Simulation summary

## CsCl-type TlI, free holes
HSE06 + SOC results
thermopower S with 1e+18 carriers/cm³ at 600 K: 736 μV K⁻¹
thermopower S with 1e+19 carriers/cm³ at 600 K: 538 μV K⁻¹
thermopower S with 1e+20 carriers/cm³ at 600 K: 351 μV K⁻¹
thermopower S with 1e+21 carriers/cm³ at 600 K: 184 μV K⁻¹